Calculated properties

bare Ta(110) surface, intact adsorbed HCOOH, coverage 0.81 per nm² | r²SCAN on r²SCAN+rVV10 geometries | adsorbate-modified work function: 4.13 eV
gaseous Ga(NEtMe)2, name: bis(ethylmethylamido)gallium | binary-encounter-Bethe (BEB) theory on G0W0 levels//ωB97X-D3(BJ) (remark: not checked against measurements) | electron-impact ionization rate constant (Maxwellian EEDF, Te = 2 eV): 1.2e-15 m³/s | electron-impact ionization rate constant (Maxwellian EEDF, Te = 3 eV): 7.4e-15 m³/s | electron-impact ionization rate constant (Maxwellian EEDF, Te = 5 eV): 4.1e-14 m³/s | electron-impact ionization rate constant (Maxwellian EEDF, Te = 10 eV): 1.9e-13 m³/s
chlorinated α-phase Al2O3(0001) bearing 5.1 terminal chlorine (Cl) and 5.1 bridging OH groups per nm², C atom (in C9H24HfN3; bonded to 3 H and C; one of 3 alike) of the adsorbed product of the step O-H* + Hf(NEtMe)4 → O-Hf(NEtMe)3* + HNEtMe, coverage 0.73 per nm² | PBEsol ΔSCF on r²SCAN+rVV10 geometries (remark: not checked against measurements; the product may have lower forms) | C 1s photoelectron peak shift on the binding-energy scale, taking C bonded to 3 H and one C in vapor-phase TEMAH as zero: 1.02 eV
Mo3Si in Pm-3n, interstitial S, under 1 bar each of H2S and H2, if no compound forms | RPBE on rescaled r²SCAN geometries (remark: not checked against measurements) | base-10 logarithm of the solid solubility of sulfur at 100 °C in atoms per matrix atom: -79.0 | base-10 logarithm of the solid solubility of sulfur at 400 °C in atoms per matrix atom: -44.7 | base-10 logarithm of the solid solubility of sulfur at 800 °C in atoms per matrix atom: -28.6
P42/nmc-phase ZrO2 whose cation sites are 6.25% Er and whose O sites are 1.56% vacant, the vacancies compensating the dopant, clamped to the polar phase's (111) plane at 0% biaxial strain, in its own lowest orientation, one quasi-random Zr30Er2O63 cell | HSE06 on r²SCAN+rVV10 geometries (remark: the same calculation in r2SCAN+rVV10 missed its lab check) | total energy difference with respect to the Pca2_1 ferroelectric film: 7.0 meV per formula unit
thermal (non-plasma) ALD of MoSi2 on the Mo/Si-terminated tetragonal MoSi2(110) surface, MoI4 first, then SiCl4, then H2, doses: 10 Pa for 2 s then 100 Pa for 10 s then 100 Pa for 10 s, with 5 s purges | a mean-field microkinetic model on rev-vdW-DF2 (worse than guessing on published processes) (remark: this model missed its lab check; growth from the precursor alone may be false; self-limited growth, off the film's composition; not yet steady) | net Mo growth per cycle at 200 °C: 0.28 atoms/nm² | net Si growth per cycle at 200 °C: 0.092 atoms/nm²
orthorhombic Pca2₁ ZrO2, (011) film at 0% biaxial strain, uniform polarization reversal with oxygen crossing the cation planes, through Pbcm | DFT (PBEsol) (remark: not checked against measurements) | polarisation switching barrier: 137.8 meV per formula unit | spontaneous polarisation along c, taken as half the switched charge: 66.2 μC/cm²
zinc-blende gallium phosphide, vacancy–S defect pair (VGa–SP), charge -1, spin 1/2, about Cs symmetry, nucleus: P with 4 Ga at 2.36 to 2.38 Å, 3.97 Å from the atom with the most spin, mean of 2 alike | r²SCAN on HSE06 geometries (remark: the isotropic part lacks core polarization) | isotropic ³¹P hyperfine coupling constant: 18.6 MHz | ³¹P anisotropic hyperfine coupling constant b (A∥ = a + 2b): 8.75 MHz
MoO3* on Mo(321), 1.11 nm² cell | RPBE//rev-vdW-DF2 (remark: not checked against measurements; at best metastable in rev-vdW-DF2) | mean energy of adsorption per adsorbed species at 5.4 nm⁻² (more negative = stronger binding, zero = unbound): -4.76 eV
diffusion of the interstitial B in bulk CsCl-type RhAl | DFT (r2SCAN) (remark: not checked against measurements) | migration barrier Em: 0.65 eV
a-Ta2O5 with OH coverage of 4.7 nm⁻², O atom (in C2H3O2; bonded to C; accepting an H bond from O) of reacted acetic acid (split into C2H3O2 (on Ta) and H (on O)), coverage 0.79 per nm² | r²SCAN on r²SCAN+rVV10 geometries (remark: one small patch, and a learned potential made the glass; the surface is metastable, as it has a lower form; other products may be lower) | Q_Bader of O (ground state): -1.24 e | QTAIM charge of O in the presence of the core hole, including the hole's charge: -0.70 e | number of electrons gained by the adsorbate on core-hole formation from Bader analysis, which overestimates the charge transfer: 0.21
amorphous In-Ga-Zn oxide (In:Ga:Zn = 3:2:1), In atom (bonded to 5 O and 1 H; to 6 O without the defect; 1.95 Å from the defect) at an O vacancy holding one H (charge -1; as H on metal; the missing O was bonded to 2 In and 1 Ga; nearest metals In at 1.9 Å, In at 2.1 Å, Ga at 2.4 Å, Ga at 3.3 Å and Ga at 3.4 Å) | DFT (r2SCAN) (remark: not checked against measurements; a learned potential made the glass; it may ionize in a larger cell; metals trap two of the electrons, and in HSE06 such forms are almost never as stable as charge +1; without the cell's charged background, about 0.2 eV higher per unit of positive charge; with the core hole its sign may differ) | initial-state In 1s core-level binding energy shift relative to the In average in the defect-free film: 0.43 eV | initial-state ΔBE(In 1s) vs. the same atom without the defect: 0.34 eV
hydrogen-terminated Si(001)-2×1 surface, reaction CH3(g) + H* → CH4(g) (abstraction by a radical) at a surface Ge atom next to Si, 2.36 nm² cell | HSE06-D3(BJ)//r²SCAN+rVV10 (remark: r2SCAN+rVV10 missed its lab check on barriers) | ΔE‡ relative to the adsorbed reactants: 0.05 eV | energy of the transition state with respect to the infinitely separated reactants: -0.11 eV | backward activation energy from the adsorbed product complex: 1.62 eV | effective activation barrier E_eff (maximum height of any state above any preceding state, desorption included): 0.17 eV
CuCl (110), reaction Cu(OH)* → Cu vacancy + Cu(OH)(g) at a top Cu atom (originally bonded to 3 Cl), 1.60 nm² cell | HSE06-D3(BJ)//r²SCAN+rVV10 (remark: not checked against measurements; the whole slab distorted, so it may not be the real surface) | desorption energy (E_des) of the etch product: 3.10 eV
bare w-ZnO(10-10), ordered monolayer of the thiol C6HF5S (R-SH → RS* + H*, R = pentafluorophenyl, H* on a surface anion), 2.98 molecules per nm², 1 per cell | optB88-vdW on rev-vdW-DF2 geometries (remark: not checked against measurements) | energy change per molecule on reaction of the gas with the uncoated surface (negative if energy is released): -2.49 eV
cubic ordered In0.25Al0.75P in P-43m, no. 215, Na at an interstitial site (Na_i), an ordered alloy | HSE06 + a hydrogenic model with r²SCAN's band mass (remark: a lower state may be missing; the host's gap may be too narrow; this method missed its lab check) | charge-state transition level (+/0) referenced to the VBM: 2.32 eV | charge-state transition level (+/0) under the CBM: 0.08 eV